Calculated properties

AlN in P6_3mc, N PKA, wurtzite-type, 192-atom supercell at 0 K, recoil atom 4-fold coordinated by Al, launched along [-0.37 1 -0.63 0.32], 20° from head-on with a bonding partner, Al atom 1.8 Å along the launch line and 0.7 Å off it by r2SCAN molecular dynamics (remark: not checked against measurements; from the kinematics of one head-on collision with a free atom) -> threshold Xe ion energy for any lasting displacement damage 107 eV, minimum incident electron energy to transfer the threshold displacement energy (any surviving defect) 200 keV